Calculated properties

formula  space group  method  average distance between Si and its 5 nearest neighbours [Å]
orthorhombic Eu1 Ge1 Mg2 Si1  Cmcm  GGA-PBEsol  2.641